Computed values

We ran r2SCAN meta-GGA on CaY$_{7}$ [Fm$\bar{3}$m, cubic] and found that its formation energy is 0.10 eV atom⁻¹.
When YCu$_{6}$Al$_{6}$ [Immm, orthorhombic] is calculated with r2SCAN meta-GGA, the imaginary part of the dielectric constant due to interband transitions at 0.5 eV is 65, the imaginary part of the dielectric constant due to interband transitions at 0.75 eV is 38, the imaginary part of the dielectric constant due to interband transitions at 1 eV is 25, the imaginary part of the dielectric constant due to interband transitions at 1.25 eV is 29, the imaginary part of the dielectric constant due to interband transitions at 1.5 eV is 24 and the imaginary part of the dielectric constant due to interband transitions at 2 eV is 20.
When Ca$_{2}$LaAu [Cmcm, orthorhombic] is calculated with r2SCAN meta-GGA, the μ_0M_s is 0.019 T and the spin polarisation at the Fermi level is -18 %.
When KAgHfTe$_{3}$ [P2$_{1}$/m, monoclinic] is calculated with r²SCAN+rVV10, the formation energy is -0.90 eV atom⁻¹.
We ran r2SCAN meta-GGA on BiAu$_{3}$O$_{6}$ [C2/m, monoclinic] and found that its K/G is 3.17, its longitudinal elastic wave velocity (v$_{l}$) is 3.84 km/s, its v$_{t}$ is 1.81 km/s, its v$_{m}$ is 2.04 km/s, its characteristic Debye temperature Θ is 248 K and its lower limit of lattice thermal conductivity is 0.70 W/mK.
When BaSr$_{2}$In$_{4}$ [Immm, orthorhombic] is calculated with r2SCAN meta-GGA, the imaginary part of the dielectric constant due to interband transitions at 0.5 eV is 14, the imaginary part of the dielectric constant due to interband transitions at 0.75 eV is 13, the imaginary part of the dielectric constant due to interband transitions at 1 eV is 17, the imaginary part of the dielectric constant due to interband transitions at 1.25 eV is 19, the imaginary part of the dielectric constant due to interband transitions at 1.5 eV is 21 and the imaginary part of the dielectric constant due to interband transitions at 2 eV is 20.
We ran r²SCAN+rVV10 on Rb$_{4}$RhGeCl$_{12}$ [P4/mmm, tetragonal] and found that its shear modulus G is 9.9 GPa, its Young's modulus E is 25.2 GPa, its negative ratio of transverse to axial strain is 0.28, its crystallographic density D$_{x}$ is 3.32 g/cc, its hydrostatic bulk modulus is 18.7 GPa and its universal anisotropy index (5G_V/G$_{R}$ + K$_{V}$/K$_{R}$ − 6) is 0.82.
When NHS$_{2}$O$_{4}$F$_{2}$ [P2$_{1}$, monoclinic] is calculated with r²SCAN+rVV10 shifted to the HSE06 gap, the refractive index at 31° from [001] at a wavelength of 589 nm is 1.52, the index of refraction along b at a wavelength of 589 nm is 1.56 and the RI at 589 nm (vibration direction 18° from a) is 1.59.